DFT results

formula	symmetry	system	theory	remark	result
BaMn2As2	I4/mmm	-	SevenNet-0 (machine-learned potential)	-	cell volume per atom 21.0 A^3/atom
RuHfK2O6	No. 225	-	PBEsol	doubtful	ΔEf -2.06 eV per atom
ScHI2	R3m	+1.5% shear strain between [1-100] and [0001]	LDA	doubtful: the result may have an error that comes from the set-up or the analysis	electron band mass 0.83 m₀
sudovikovite (platinum(IV) selenide)	-	+1% uniaxial strain along [11-20]	rev-vdW-DF2	-	N(E) within ~0.2 eV of EF 0.282 states/eV per atom; mean Fermi speed 4.278 10⁵ m/s; ΔE vs. the undeformed cell 0.762 meV/atom; stress along the uniaxial loading direction (positive for tension) 1.224 GPa
C14H12F12I2N2	No. 2	-	r2SCAN+D3(BJ)	-	lowest ω_opt(Γ) (< 0 if imaginary) 27.21 cm⁻¹
Sn2WS6	No. 12	-	PET-OMAD-S (machine-learned potential)	doubtful: it includes the strain energy of another functional's geometry	ΔEf -0.42 eV per atom
AlGa2InAs4	No. 6	-1.5% uniaxial strain along [100]	LDA	doubtful: the gap is so narrow that the bands may be crossed or inverted	calculated VBM–CBM gap 0.14 eV
CaPdSn	P21/c	-	r2SCAN	without LO-TO splitting	highest optical phonon frequency at Γ 230 cm⁻¹
SmCsSe2	R-3m	-	PBEsol	-	lowest ω_opt(Γ) (< 0 if imaginary) 53.23 cm⁻¹
Sc2Ba2O5	No. 55	at 4 GPa	HSE06	-	calculated Eg^dir 4.429 eV; median optical excitation energy 10.36 eV
InTlF6	No. 148	-	r2SCAN	-	C33 63.81 GPa; C44 34.35 GPa; Poisson's ratio (Voigt–Reuss–Hill average) 0.191; polycrystalline longitudinal elastic wave velocity vl 2.769 km s⁻¹; polycrystalline transverse sound velocity 1.712 km s⁻¹; Debye temperature from elastic constants 227.1 K
NbKS3	No. 38	-2.4% uniaxial strain along [001]	LDA	-	ΔE vs. the undeformed cell 2.201 meV/atom; stress along the uniaxial loading direction (positive for tension) -1.228 GPa